Computed values

The reaction Cl* + H* → HCl(g) (recombinative desorption) at neighbouring atoms of two dimers in one row (Si-Cl and Si-H) on Si(001)-(2×1) with H on the surrounding sites and one subsurface P atom right under the reaction site (2.36 nm² surface cell) was studied in RPBE//r2SCAN+rVV10 (remark: not checked against measurements), where its net reaction energy to the desorbed, separated products equals 1.59 eV, its energy change of reaction up to the adsorbed products equals 1.75 eV and its desorption energy of the gas-phase product equals -0.15 eV.
Lithium incorporated on the carbon sublattice (LiC) in 4H-carborundum in #186 (4H phase, k site of the C sublattice, net charge -1, off-center relaxation of Li to a vacancy–interstitial-type geometry, N_def = 1 x 10^20 cm^-3, no phonon scattering by free electrons or holes) was studied in HSE06 (partly with r2SCAN force constants) + T-matrix and Boltzmann transport (remark: the same calculation in r2SCAN missed its lab check on dopants that give free carriers; the defect's scattering is probably a little low; from a small supercell, whose images affect the defect strongly), where its average phonon-defect scattering rate at 2 THz equals 0.39 ns⁻¹, its average phonon-defect scattering rate at 3 THz equals 2.1 ns⁻¹, its average phonon-defect scattering rate at 4 THz equals 7.7 ns⁻¹, its average phonon-defect scattering rate at 6 THz equals 85 ns⁻¹, its average phonon-defect scattering rate at 8 THz equals 200 ns⁻¹ and its average phonon-defect scattering rate at 12 THz equals 200 ns⁻¹.
A surface Hf atom (bonded to 6 O, and to Cl of the adsorbate; 1.6 Å below the adsorbate-free surface's top heavy atom; one of 2 alike) beside reacted SOCl2 (split into ClOS (on Hf and O) and Cl (on Hf)) on hydroxylated m-HfO2(-111) with terminal and bridging OH coverages of 2.3 and 2.3 nm⁻² (θ = 0.76 nm⁻²) was studied in r2SCAN ΔSCF on r2SCAN+rVV10 geometries (remark: its lab check passed, but had no case like this; other products may be lower; less sure for a transition metal in a compound), where its Hf 4f7/2 relative binding energy (substrate line set to zero) equals 0.19 eV, its Hf 4f7/2 BE shift from the substrate line (initial-state part only) equals 0.11 eV and its core-hole screening contribution to the Hf 4f7/2 BE shift relative to the substrate signal equals 0.08 eV.
Within r2SCAN-D4//ωB97X-D3(BJ), gaseous BMe(OMe)2 (name: dimethoxy(methyl)borane) (remark: not checked against measurements) is found to have a vertical IE of 9.90 eV and an adiabatic ionisation energy of 9.60 eV.
Within ωB97X-D3(BJ), gaseous ScH(NHMe)2 (name: hydridobis(methylamido)scandium) is found to have a zero-point energy of 3.040 eV.
The Si vacancy in beta-trisilicon tetranitride in #176 (defect charge -4, conc. 1E20 cm-3, w/o free-carrier scattering, directional avg.) was studied in PBEsol (partly with r2SCAN force constants) + T-matrix and Boltzmann transport (remark: the same calculation in r2SCAN missed its lab check on dopants that give free carriers; the defect's scattering is probably a little low; this method makes the pure crystal's conductivity far too high; a lower structure may have been missed; this charge state may not be the stable one), where its phononic thermal conductivity k_ph at 200 K equals 91.0 W m⁻¹ K⁻¹, its phononic thermal conductivity k_ph at 400 K equals 52.0 W m⁻¹ K⁻¹ and its phononic thermal conductivity k_ph at 600 K equals 38.1 W m⁻¹ K⁻¹.
Within DD-PBE0 on HSE06 geometries, a manganese substitutional (MnSi) in diamond cubic elemental silicon (charge 0, spin 3/2, about C3v symmetry, nucleus: Si with 4 Si at 2.34 to 2.36 Å, 5.92 Å from the atom with the most spin, mean of 3 alike) (remark: may be spin-contaminated; the isotropic part lacks core polarization) is found to have a ²⁹Si a_iso of -3.79 MHz and an anisotropic ²⁹Si hyperfine constant b (A∥ = a + 2b) of -0.51 MHz.
Within ωB97M-V with measured sublimation enthalpies and rev-vdW-DF2's formation energy of the solid, the reaction Co(CH2CHCH2)(CO)3(g) + 2 SiH3N(CH3)2(g) → CoSi2(s) + 2 CH3NCH2(g) + 3/2 C2H2(g) + 3 CO(g) + 5 H2(g) (remark: this method missed its lab check) is found to have a Δ_rH(298 K) of 4.23 eV.